1. K2Sn2Se5S in P1: hybrid DFT (HSE06) (remark: doubtful: it includes the strain energy of another functional's geometry) alloy formation enthalpy from the P-1 parent compounds KSnS3 and KSnSe3 8.313 meV/atom